First-principles data

Al4HfZrC5 [R3m, no. 160], neutral vacant carbon site (site 5 of 5), 33-atom cell, μi = μi(pure element) / PET-MAD-S 1.6 (machine-learned potential) / defect formation energy: 0.80 eV